Calculated properties

Calculations on a complex of La incorporated on the Zr sublattice and F incorporated on the O sublattice in monoclinic ZrO<sub>2</sub> (charge +1, spin 1/2, on the O site with 3 Zr at a mean 2.09 Å, about C1 symmetry, nucleus: Zr with 7 O at 2.03 to 2.32 Å, 3.95 Å from the atom with the most spin) with DD-PBE0 on HSE06 geometries (remark: a lower, rearranged state exists) yield a ⁹¹Zr nuclear quadrupole coupling constant (NQCC) of 25.1 MHz and a site spin magnetisation (Voronoi-cell integration) of 0.005 electrons.